Calculated properties

When the (012) surface of Ni4GeSi3 (P21/m) is calculated with DFT-r2SCAN (remark: on (012), nearest to Si), the r2SCAN H2O* dissociation barrier is 0.37 eV, the final-state energy for H2O dissociation onto adjacent sites (r2SCAN) is -2.10 eV and the r2SCAN saddle-point energy for H2O dissociation is -0.164 eV.

We ran DFT-r2SCAN on the (100) surface of Pd5B2 (C2/c) (remark: on (100), O next to B, H to Pd) and found that its r2SCAN H2O* dissociation barrier is 0.67 eV, its r2SCAN H2O(g) dissociative chemisorption barrier is 0.11 eV, its final-state energy for H2O dissociation onto adjacent sites (r2SCAN) is -1.13 eV and its r2SCAN saddle-point energy for H2O dissociation is 0.11 eV.

When the (101) surface of LiZn12 (I4/mmm) is calculated with DFT-r2SCAN (remark: on the LiZn4 side of (101), O next to Li and Zn, H to Zn), the r2SCAN H2O* dissociation barrier is 0.54 eV, the final-state energy for H2O dissociation onto adjacent sites (r2SCAN) is -1.44 eV and the r2SCAN saddle-point energy for H2O dissociation is -0.208 eV.

We ran DFT-r2SCAN on the (110) surface of TiPd3In (P4/mmm) (remark: on (110), O next to Ti, H to Pd) and found that its r2SCAN H2O* dissociation barrier is 0.06 eV and its r2SCAN saddle-point energy for H2O dissociation is -1.028 eV.